Simulation summary

PBEsol at r²SCAN's lattice predicts that a defect pair of substitutional Cl on the O site and substitutional Mg on the Zr site in monoclinic ZrO2 [P2_1/c] (q = +3, 3-coordinate O site, point group C1) has a mean distance from Cl to 2 O neighbours (for the defect's Cl) of 1.671 Å.
one-shot HSE06 on r²SCAN+rVV10 orbitals and geometries gives a free-standing (011) film of 5 cation layers cut from polar orthorhombic (Pmn21) HfO2 (indexed on a 3.4 × 5.1 × 3.8 Å cell, bare, faces named by its polarization as cut) (remark: not checked against measurements) an energy of the crystal that it was cut from relative to the bulk monoclinic (P21/c) phase of 136.2 meV per cation.
hybrid DFT (HSE06) predicts that a vacancy of Si next to a vacancy of Si in diamond cubic Si [Fd-3m] (charge -1, spin 1/2, about Cs symmetry, nucleus: Si with 3 Si at 2.37 to 2.44 Å, 4.36 Å from the atom with the most spin, mean of 2 alike) (remark: the ground state is unsure; may not be the lowest state of this charge; may be spin-contaminated; not the lowest state that a search found; the isotropic part lacks core polarization) has a principal ²⁹Si hyperfine value (smallest in size) of -91.5 MHz, a principal ²⁹Si hyperfine value (middle in size) of -95.3 MHz and a principal ²⁹Si hyperfine value (largest in size) of -106 MHz.
PBE0-D3(BJ)/SMD//B3LYP-D4 with 12 explicit outer waters gives the conversion of [RuO(OH)4] to [RuO2F(OH)(H2O)] in water with uptake of HF and release of H2O (remark: not checked against measurements, and ωB97M-V/SMD's mean absolute error on binding constants is 1.8 log units; a structure keeps a stray imaginary mode) a log10 of the equilibrium constant at 25 °C of 1.6.